{"compound": "Bi2O2(TeO3)", "space_group": "Aem2", "method": "r2SCAN+rVV10", "exfoliation energy [meV/Å^2]": 39.0, "exfoliation energy [meV/atom]": 55, "IE (monolayer) [eV]": 5.70, "E_vac − E_CBM (monolayer) [eV]": 2.41}
{"compound": "HgAsP", "space_group": "Cm, No. 8", "method": "r2SCAN+rVV10", "exfoliation energy [meV/Å^2]": 34.8, "exfoliation energy [meV/atom]": 224, "vacuum level difference between the two sides of the monolayer [eV]": 0.28}
{"compound": "PdAu2F8", "space_group": "C2/m", "method": "r2SCAN+rVV10", "exfoliation energy [meV/Å^2]": 24.1, "exfoliation energy [meV/atom]": 93, "IE (monolayer) [eV]": 7.74}
{"compound": "TlNbO3", "space_group": "R-3", "method": "r2SCAN+rVV10", "exfoliation energy [meV/Å^2]": 19.3, "exfoliation energy [meV/atom]": 48, "IE (monolayer) [eV]": 5.79}
{"compound": "TaMoS4", "space_group": "Cmm2, No. 35", "method": "r2SCAN+rVV10", "exfoliation energy [meV/Å^2]": 22.3, "exfoliation energy [meV/atom]": 69, "exfoliation energy from a more stable stacking [meV/Å^2]": 24.2}
{"compound": "WSe2", "space_group": "P63/mmc", "method": "r2SCAN+rVV10", "exfoliation energy [meV/Å^2]": 22.8, "exfoliation energy [meV/atom]": 72, "IE (monolayer) [eV]": 5.35, "E_vac − E_CBM (monolayer) [eV]": 3.65}
{"compound": "TaSe3", "space_group": "P21/m, No. 11", "method": "r2SCAN+rVV10", "exfoliation energy [meV/Å^2]": 24.1, "exfoliation energy [meV/atom]": 65, "monolayer density of states at the Fermi level [per eV per atom]": 0.10, "monolayer band overlap [eV]": 0.17, "work function of the layer [eV]": 5.25}
{"compound": "SiS2", "space_group": "P-3m1, No. 164", "method": "r2SCAN+rVV10", "exfoliation energy [meV/Å^2]": 17.1, "exfoliation energy [meV/atom]": 53, "IE (monolayer) [eV]": 6.77, "E_vac − E_CBM (monolayer) [eV]": 5.00}
{"compound": "Te2SeO7", "space_group": "Pmn21, No. 31", "method": "r2SCAN+rVV10", "exfoliation energy [meV/Å^2]": 42.4, "exfoliation energy [meV/atom]": 87, "exfoliation energy without layer relaxation [meV/Å^2]": 57.1}
{"compound": "C2H7MnO8P", "space_group": "P21/c, No. 14", "method": "r2SCAN+U+rVV10", "exfoliation energy [meV/Å^2]": 51.0, "exfoliation energy [meV/atom]": 57, "exfoliation energy without layer relaxation [meV/Å^2]": 72.6, "IE (monolayer) [eV]": 5.65}
{"compound": "Pb4Bi2Po2S5", "space_group": "R-3m, No. 166", "method": "r2SCAN+rVV10", "exfoliation energy [meV/Å^2]": 21.7, "exfoliation energy [meV/atom]": 26, "IE (monolayer) [eV]": 4.90}
{"compound": "HfTe3", "space_group": "P21/m", "method": "r2SCAN+rVV10", "exfoliation energy [meV/Å^2]": 23.6, "exfoliation energy [meV/atom]": 68, "monolayer density of states at the Fermi level [per eV per atom]": 0.33, "work function of the layer [eV]": 5.11, "monolayer thickness between outermost atomic centers [Å]": 6.73}
{"compound": "CaBi2S4", "space_group": "R-3m", "method": "r2SCAN+rVV10", "exfoliation energy [meV/Å^2]": 16.9, "exfoliation energy [meV/atom]": 34, "IE (monolayer) [eV]": 6.76}
{"compound": "Co2NbTe3", "space_group": "P21/m", "method": "r2SCAN+rVV10", "exfoliation energy [meV/Å^2]": 23.5, "exfoliation energy [meV/atom]": 78, "monolayer density of states at the Fermi level [per eV per atom]": 0.29, "monolayer band overlap [eV]": 0.61, "work function of the layer [eV]": 4.51}
{"compound": "GeAs2Te4", "space_group": "R-3m, No. 166", "method": "r2SCAN+rVV10", "exfoliation energy [meV/Å^2]": 21.0, "exfoliation energy [meV/atom]": 43, "IE (monolayer) [eV]": 4.84}
{"compound": "Ta2PtS7", "space_group": "C2/m, No. 12", "method": "r2SCAN+rVV10", "exfoliation energy [meV/Å^2]": 21.2, "exfoliation energy [meV/atom]": 66, "IE (monolayer) [eV]": 5.79, "E_vac − E_CBM (monolayer) [eV]": 5.55}